| Compound | Method | Sn-Br distance to the leaving ligand in the reactant [Å] | Total Wiberg-Mayer bond order to the leaving ligand | Relaxed force constant of the bond that breaks [N/m] | Bader charge on the leaving ligand in the reactant [e] | Electronic dissociation energy to unrelaxed fragments [kJ/mol] |
|---|---|---|---|---|---|---|
| gas-phase reaction SnBr2 → SnBr + Br | PBE0-D3(BJ) | 2.515 | 1.02 | 163 | -0.55 | 355 |